DFT results

Crystal; Symmetry; Case; Functional; Remark; Result
pyrite-type N2Si; -; [111] axis strained uniaxially by -2%; GFN1-xTB (tight binding); -; calculated band gap 6.97 eV
O4RuV; Cmmm; keeping the TaRuO4 lattice; DFT-HSE06; -; calculated band gap 0.00 eV
BeGeHgTe4; I-4; -; DFT-HSE06; -; calculated band gap 0.86 eV
Mg2S3SeZn2; Pm; under uniaxial strain of +1.6% in the [010] direction, other dimensions fixed; r²SCAN0; -; calculated band gap 4.39 eV
Ir2LiZr; P4/mmm; -; LAK; doubtful; mean Fermi velocity 4.511 10⁵ m/s
BaBi2CaI2O4; Amm2; -; DFT-PBEsol; -; "shear modulus (Hill average) 21.72 GPa; Young's modulus (Hill average) 55.40 GPa; highest zone-centre vibration of the computed cell 520.1 cm⁻¹; energy of mixing from CaBiO2I and BaBiO2I in the Cmcm structure 11.10 meV/atom; Poisson's ratio (Hill average) 0.276; longitudinal speed of sound in a polycrystal 3.243 km/s"
Co3GeIrSi3; R3; -; PET-OMat-S (machine-learned potential); -; "shear modulus (Hill average) 83.86 GPa; Young's modulus (Hill average) 220.9 GPa; elastic constant C11 309.4 GPa; elastic constant C12 146.7 GPa; elastic constant C13 137.0 GPa; elastic constant C33 352.4 GPa"
Al4As2InSb3; I-4m2; -; r²SCAN+D3(BJ); -; electron effective mass 0.23 electron masses